DFT results

* Cd1 N6 in No. 5, -2.4% [100] uniaxial strain: GGA-PBEsol minimum optical phonon frequency ω_min at the Γ point (imaginary modes negative) 49.60 cm⁻¹, average ε∞ 3.490, polarization-averaged long-wavelength refractive index 1.868